| formula | space group | system | theory | remark | result |
|---|---|---|---|---|---|
| Sn₃Ge₂Si | Imm2 | - | PBEsol | - | average volume per atom 28 Å³ per atom |
| CuAgZnGeS4 | I-4 | +3.38% shear strain between [110] and [001] | HSE06 | - | computed band gap E_g 1.6 eV |
| Cd4Hg3S6Se | R3m | - | r²SCAN+SOC | doubtful: it includes the strain energy of another functional's geometry | enthalpy of formation -0.6 eV atom⁻¹ |
| Li₂Al | C2/m | - | PBEsol | - | average volume per atom 17 Å³ per atom |
| CrB-type nickel monoboride | - | - | AM05 | - | D(E) averaged from about 0.2 eV below to about 0.2 eV above E_F 0.290 states/eV per atom; Fermi velocity averaged over the Fermi surface 4.429 10⁵ m/s |
| Hf₂GaN | R3m | - | r2SCAN | - | enthalpy of formation -1.2 eV atom⁻¹ |
| Al₂BNP₂ | Cm | - | optPBE-vdW | - | directionally averaged hole effective mass (harmonic mean) 0.418 m_e |
| AuAg | R-3m | - | LDA (VWN) | - | basal-plane ρλ 8.395 10⁻¹⁶ Ω m²; ρλ along the c-axis 9.743 10⁻¹⁶ Ω m² |